At the DFT (PBEsol) level, a substitutional copper impurity at the manganese site (5-fold site) in tetragonal Mn4N3 [I4/mmm, no. 139] (1 in 20) shows a density of states within about 0.4 eV of the Fermi level of 0.640 states/eV per atom, a spin polarisation near the Fermi level of -11.95 %, a net spin moment of the cell of 0.594 μB and a largest spin moment on one atom of 2.461 μB.
At the DFT (r2SCAN) level, a substitutional indium impurity at the gallium site (8-fold site) in orthorhombic Y2Pt4ZnGa3 [C222, no. 21] (1 in 9) shows a density of states within about 0.4 eV of the Fermi level of 0.442 states/eV per atom.
According to DFT (PBEsol), neutral carbon at an interstitial site in tetragonal BaPdCuSb2 [P4/nmm, no. 129] (30-atom cell) has a density of states within about 0.4 eV of the Fermi level of 0.391 states/eV per atom.
According to hybrid DFT (HSE06), a neutral lanthanum-site vacancy (site 2 of 5) in tetragonal La14InSn [P4/mmm, no. 123] (32-atom cell) has a density of states within about 0.4 eV of the Fermi level of 1.109 states/eV per atom.
At the DFT (LDA) level, tetragonal Ca5Ge3H [I4/mcm, no. 140] shows a density of states within about 0.4 eV of the Fermi level of 0.488 states/eV per atom.
According to r2SCAN+rVV10, a neutral nickel-site vacancy (site 3 of 5) in orthorhombic Co3Ni5 [Pmm2, no. 25] (32-atom cell) has a density of states within about 0.4 eV of the Fermi level of 1.017 states/eV per atom, a spin polarisation near the Fermi level of -72.93 %, a net spin moment of the cell of 36.52 μB and a largest spin moment on one atom of 2.036 μB.
According to DFT (r2SCAN), a substitutional tin impurity at the arsenic site in tetragonal PdAsO4 [I4_1md, no. 109] (1 in 6) has a density of states within about 0.4 eV of the Fermi level of 0.296 states/eV per atom.
According to SOGGA11, cubic MoZn3 [Pm-3m, no. 221] has a density of states within about 0.4 eV of the Fermi level of 0.313 states/eV per atom.
According to DFT (r2SCAN), monoclinic Mn2Pd4MgBi [C2/m, no. 12] has a density of states within about 0.4 eV of the Fermi level of 0.364 states/eV per atom, a spin polarisation near the Fermi level of -6.76 % and a largest spin moment on one atom of 4.311 μB.
According to DFT (LDA), triclinic HfPt2Se4Te2 [P1, no. 1] has a density of states within about 0.4 eV of the Fermi level of 0.309 states/eV per atom.
At the hybrid DFT (HSE06) level, a substitutional lithium impurity at the germanium site in D019 Fe3Ge [P6_3/mmc, no. 194] (1 in 6) shows a density of states within about 0.4 eV of the Fermi level of 0.328 states/eV per atom, a spin polarisation near the Fermi level of -40.29 %, a net spin moment of the cell of 53.16 μB and a largest spin moment on one atom of 3.115 μB.
According to DFT (PBEsol), a substitutional silicon impurity at the aluminum site in L21 NbCo2Al (1 in 8) has a density of states within about 0.4 eV of the Fermi level of 0.558 states/eV per atom, a spin polarisation near the Fermi level of -6.17 %, a net spin moment of the cell of 16.75 μB and a largest spin moment on one atom of 1.055 μB.